compound, symmetry, system, method, remark, distance between the Zr-C neighbours that the load stretches most (at 14% shear strain) [Å], distance between the Zr-C neighbours that the load stretches most (at 17.5% shear strain) [Å], distance between the Zr-C neighbours that the load stretches most (at 21% shear strain) [Å], distance between the Zr-C neighbours that the load stretches most (at 24.5% shear strain) [Å], distance between the Zr-C neighbours that the load stretches most (at 28% shear strain) [Å], distance between the Zr-C neighbours that the load stretches most (at 31.5% shear strain) [Å]
cubic ZrC, Fm-3m, "in shear on (110) along [1-10], other stresses relaxed", DFT (r2SCAN), past the first instability in r2SCAN, 2.561, 2.624, 2.690, 2.758, 2.826, 2.897